DFT results

When cubic ZrNbCo4 (F-43m, no. 216) is calculated with r2SCAN meta-GGA, the calculated band gap is 0.00 eV.

We ran r2SCAN meta-GGA on the (11-20) surface of LaPdAuAg (R3m) (6.9 Å film) and found that its surface energy is 1.04 J m⁻².

We ran DFT (PBEsol) on a neutral tantalum-on-rhodium antisite in rhombohedral Ta3V3Rh2 (R32, no. 155) (32 atoms/cell) and found that its density of states N(E) averaged over approximately EF ± 0.4 eV is 0.888 states/eV per atom.

When a neutral C interstitial in LaZnSi (P63/mmc) (36-atom cell, from the pure elements) is calculated with r2SCAN+SOC (remark: doubtful: it includes the strain energy of another functional's geometry), the defect formation energy is 1.21 eV.